Calculated properties

Calculations on Si substituting for Ga (3-fold site) in Ba5Ga5Sn (space group P-6m2) (1 in 20) with rev-vdW-DF2 (remark: doubtful: it includes the strain energy of another functional's geometry) yield a substitution energy of 0.38 eV.
Calculations on Ca substituting for Sr in Sr2Pt3Ga4Sn (space group P-4m2) (1 in 8) with r2SCAN yield a substitution energy of 0.07 eV.
With r2SCAN, we obtain for phosphorus at the sulfur position (P_S) (site 2 of 4) in Cd3Mg2S4Se (space group Imm2, orthorhombic) (on 1 of 20 sublattice sites) a substitution energy of 2.72 eV.
Calculations on K substituting for Sr in SrCaAg2 (space group P4/mmm) (1 in 8) with HSE06 yield a substitution energy of 0.75 eV.
With LDA, we obtain for cadmium at the aluminum position (Cd_Al) (14-fold site) in Al8Cr4La (space group C2/m, monoclinic) (on 1 of 16 sublattice sites) (remark: doubtful: it includes the strain energy of another functional's geometry) a substitution energy of 0.98 eV.
Calculations on antimony at the cadmium position (Sb_Cd) (site 5 of 5) in Zn5Cd5S8Te2 (space group P1, triclinic) (on 1 of 10 sublattice sites) with r2SCAN yield a substitution energy of 2.85 eV.
With r2SCAN, we obtain for gold at the platinum position (Au_Pt) (site 1 of 4) in Pt9Ti2Ge (space group P4/mmm, tetragonal) (on 1 of 18 sublattice sites) a substitution energy of 0.91 eV.
Calculations on niobium at the hafnium position (Nb_Hf) in Hf2BiNaO6 (space group C2/m, monoclinic) (on 1 of 6 sublattice sites) with r2SCAN (remark: doubtful) yield a substitution energy of 2.59 eV.
With HSE06, we obtain for bromine at the sulfur position (Br_S) in Al2Ag2STe3 (space group C2, monoclinic) (on 1 of 4 sublattice sites) (remark: doubtful: it includes the strain energy of another functional's geometry) a substitution energy of 1.97 eV.
Calculations on gallium at the cadmium position (Ga_Cd) (site 2 of 3) in ordered Cd0.6Zn0.4S (space group Cm, monoclinic) (on 1 of 9 sublattice sites) with r2SCAN (remark: doubtful) yield a substitution energy of 1.00 eV.
With LDA, we obtain for platinum at the nickel position (Pt_Ni) (site 2 of 3) in Ni7W (space group P-6m2, hexagonal) (on 1 of 21 sublattice sites) (remark: doubtful: it includes the strain energy of another functional's geometry) a substitution energy of -0.07 eV.
Calculations on copper at the ruthenium position (Cu_Ru) in Ga4Ir2RuSr (space group R-3m, rhombohedral) (on 1 of 4 sublattice sites) with MACE-MPA-0 (machine-learned potential) yield a substitution energy of 0.36 eV.
With r2SCAN, we obtain for tin at the gallium position (Sn_Ga) (next to 8 Ga and 4 Hf) in Ga5HfMg2 (space group C2/m, monoclinic) (on 1 of 20 sublattice sites) (remark: doubtful) a substitution energy of 0.80 eV.
With HSE06, we obtain for platinum at the nickel position (Pt_Ni) (4-fold site) in Ni5AuTe8 (space group I-4m2, tetragonal) (on 1 of 10 sublattice sites) a substitution energy of -0.49 eV.
Calculations on Ge substituting for Si (10-fold site) in Co2AuSi4 (space group R-3m) (1 in 16) with r2SCAN-L (remark: doubtful: it includes the strain energy of another functional's geometry) yield a substitution energy of 0.72 eV.
Calculations on cadmium at the tin position (Cd_Sn) in 2H-tin disulfide (on 1 of 9 sublattice sites) with r2SCAN+rVV10 yield a substitution energy of 2.12 eV.